First-principles data

| Crystal | Symmetry | Functional | Direct optical absorption onset E_onset at 1 μm⁻¹ [eV] | Theoretical absorption onset energy minus bandgap [eV] | Direct optical absorption onset E_onset at 10 μm⁻¹ [eV] | Absorption coefficient at 589 nm from direct transitions [per μm] | Limiting efficiency of a 0.5-micrometre-thick solar cell based on the direct absorption spectrum [%] |
|---|---|---|---|---|---|---|---|
| C12H12BiCl3N2 | P-1, no. 2 | r2SCAN shifted to the HSE06 gap+SOC | 4.08 | 0.03 | 4.11 | 0.00 | 0.0 |
| NaUBr6 | C2, no. 5 | r2SCAN+U shifted to the HSE06 gap | 2.89 | 0.05 | 3.01 | 0.00 | 6.0 |
| Sr8Ga16S31 | P1 | r2SCAN shifted to the HSE06 gap | 2.81 | 0.01 | 2.84 | 0.00 | 5.2 |
| C12H15NO5 | P21, no. 4 | r2SCAN+rVV10 shifted to the HSE06 gap | 4.11 | 0.60 | 4.14 | 0.00 | 0.4 |
| K6Be4O(CO3)6 | R-3, no. 148 | r2SCAN shifted to the HSE06 gap | 7.57 | 0.90 | 8.19 | 0.00 | 0.0 |
| TlPF6 | R-3m, no. 166 | r2SCAN shifted to the HSE06 gap+SOC | 7.08 | 0.29 | 7.12 | 0.00 | 0.0 |
| Na2SnTeO6 | P-31c | r2SCAN shifted to the HSE06 gap | 4.87 | 0.58 | 5.30 | 0.00 | 0.0 |
| Be2CoCl6 | C2/c | r2SCAN+U shifted to the HSE06 gap | 4.69 | 0.05 | 5.68 | 0.00 | 0.0 |